First-principles data

Nb5C2 (P-1, No. 2), neutral niobium-site vacancy (VNb) (site 1 of 3), 28-atom cell, C-rich by PET-OMat-S (machine-learned potential) → defect formation energy 2.90 eV
A15 V3Au, substitutional yttrium impurity at the gold site (Y_Au), 1 in 8 by LDA (remark: doubtful: it includes the strain energy of another functional's geometry) → energy of substitution 2.75 eV
Ti2TaNbSe8 (Cm, No. 8) by r2SCAN-L (remark: doubtful: it includes the strain energy of another functional's geometry) → enthalpy of formation -0.82 eV atom⁻¹
NbWO4 (I41md, No. 109), neutral tungsten-site vacancy (VW), 36-atom cell by rev-vdW-DF2 → N(E) within ~0.4 eV of EF 0.298 states/eV per atom